Task: estimate the MACE-MPA-0 (machine-learned potential) result for PdFe (Pmma, No. 51) (remark: without LO-TO splitting).
Answer: highest phonon wavenumber at q = 0 (without LO–TO splitting) 216 1/cm

Q: What does EAM (force field) give for AlPdTi (P63/mmc, No. 194) (remark: without LO-TO splitting)?
A: The highest phonon wavenumber at q = 0 (without LO–TO splitting) is 289 1/cm.

Q: What does MACE-MPA-0 (machine-learned potential) give for In2Cd2AuIr (P4/mmm, No. 123) (remark: without LO-TO splitting)?
A: The highest phonon wavenumber at q = 0 (without LO–TO splitting) is 155 1/cm.

Task: estimate the DFT-PBEsol result for CuPdPtMn (F-43m, No. 216) (remark: not the ground state; without LO-TO splitting).
Answer: highest phonon wavenumber at q = 0 (without LO–TO splitting) 227 1/cm

Q: What does DFT-PBEsol give for Ga2U (P6/mmm, No. 191) (remark: doubtful: the cell's symmetry or starting geometry may have kept it from a lower structure; without LO-TO splitting)?
A: The highest phonon wavenumber at q = 0 (without LO–TO splitting) is 179 1/cm.

Q: What does DFT-PBEsol give for SrSiF (R-3m, No. 166) (remark: without LO-TO splitting)?
A: The highest phonon wavenumber at q = 0 (without LO–TO splitting) is 408 1/cm.

Task: estimate the PET-OMat-S (machine-learned potential) result for IrNiCu3Al5 (Cm) (remark: without LO-TO splitting).
Answer: highest phonon wavenumber at q = 0 (without LO–TO splitting) 395 1/cm

Q: What does DFT-PBEsol give for In2Ag6Au3 (C2/m, No. 12) (remark: without LO-TO splitting)?
A: The highest phonon wavenumber at q = 0 (without LO–TO splitting) is 157 1/cm.

Q: What does DFT-PBEsol give for In5AuY3 (P-62m, No. 189) (remark: without LO-TO splitting)?
A: The highest phonon wavenumber at q = 0 (without LO–TO splitting) is 168 1/cm.

Q: What does PET-OMAD-S (machine-learned potential) give for InAlAg6Mg8 (I4/mmm, No. 139) (remark: without LO-TO splitting)?
A: The highest phonon wavenumber at q = 0 (without LO–TO splitting) is 258 1/cm.

Task: estimate the PET-OMat-S (machine-learned potential) result for InZr2Hf (P4/mmm, No. 123) (remark: without LO-TO splitting).
Answer: highest phonon wavenumber at q = 0 (without LO–TO splitting) 175 1/cm

Q: What does SevenNet-0+D3(BJ) (machine-learned potential) give for CdMgGe2O4 (Pmm2, No. 25) (remark: doubtful: it relaxed to a cell whose proportions differ from the given one's by over 8%; without LO-TO splitting)?
A: The highest phonon wavenumber at q = 0 (without LO–TO splitting) is 611 1/cm.